r2SCAN shifted to the HSE06 gap + spin-orbit coupling run on Bi2O3 in P1 finished: n(0) = 2.47, electronic contribution to the dielectric constant = 6.08, real part of the complex refractive index at 589 nm = 2.68, birefringence Δn at long wavelengths = 0.098, birefringence (λ = 589 nm) = 0.165, threshold energy for direct absorption of 1 per micrometer = 2.45 eV; vs expt.: Bi2O3 (monoclinic, P21/c): refractive index = 2.45 (at 589 nm, only one index listed)